When substitutional B on the Si site (BSi) in monoclinic O$_{4}$SiTi (C2, No. 5) (site fraction 1/6) is calculated with GGA-PBEsol, the substitution energy is 3.97 eV.